According to DFT (r2SCAN), a He interstitial (He_i) in PtO [P42/mmc, #131] (remark: in a cell of 16 atoms) has a single-atom helium binding energy in the host of -1.83 eV and a relaxation volume of one He interstitial of 4.4 Å³.